DFT results

Task: estimate the r²SCAN molecular dynamics result for the recoil ejection of As from the surface of bare In0.5Ga0.5As(110) (kick along the outward normal to the As atom, which has 2 As-Ga and 1 As-In bonds to the surface and lies 0.18 Å below the highest atom, 1.46 nm² cell at 0 K, one trajectory after a recoil of 7.593 eV).
Answer: force pulling the As atom back toward the surface at 13.38 fs 2.53 eV/Å, force pulling the As atom back toward the surface at 24.6 fs 3.27 eV/Å, force pulling the As atom back toward the surface at 40.1 fs 2.93 eV/Å, force pulling the As atom back toward the surface at 58.76 fs 2.40 eV/Å, force pulling the As atom back toward the surface at 80.89 fs 1.28 eV/Å and force pulling the As atom back toward the surface at 106.05 fs 0.79 eV/Å